DFT results

compound & space group & system & method & D(E) averaged from about 0.2 eV below to about 0.2 eV above EF [states/eV per atom] & mean carrier speed at the Fermi energy [10⁵ m/s] & strain energy Es [meV atom⁻¹] & applied uniaxial stress (σ > 0 for tension) [GPa] \\
\hline
Ru2TaTi & P4/mmm & -1% uniaxial strain along [001] & PBEsol & 0.778 & 2.997 & 0.423 & -0.767 \\